unpassivated a-Al₂O₃ slab without adsorbates, reaction HfCl4 → HfCl3* + Cl*, A = 1.11 nm², P = 10 Pa
functional: transition-state theory on ωB97M-V//r2SCAN+rVV10
remark: r2SCAN+rVV10 missed its lab check on sticking probabilities; one patch of a glass that a learned potential made
Arrhenius activation energy of the reaction from the adsorbed state (250 °C): 0.44 eV
log10 of the rate constant of the reaction from the adsorbed state in s⁻¹ (250 °C): 8.0
log10 of the reverse rate constant in s⁻¹ (250 °C): 6.1
log10 of the forward rate per site in s⁻¹, ignoring the reverse reaction (250 °C): 4.1

2H-WSe₂, Hf atom occupying a W lattice site, chemical potentials referenced to the elemental phases
functional: r2SCAN+rVV10 with HSE06 band edges
remark: not checked against measurements
formation energy with Fermi level in mid gap: -1.56 eV
most stable charge with Fermi level in mid gap: -1 e

gaseous Y(OMe)3⁻, doublet, anion of: trimethoxoyttrium
functional: ωB97X-D3(BJ)
Y-O distance (center to ligand): 2.067 Å
O-Y-O angle: 111 degrees

Σ = 59 (553) symmetric tilt grain boundary about the [1-10] axis in fcc Al
functional: RPBE
remark: the same calculation in r2SCAN missed its lab check
grain boundary energy: 0.452 J/m²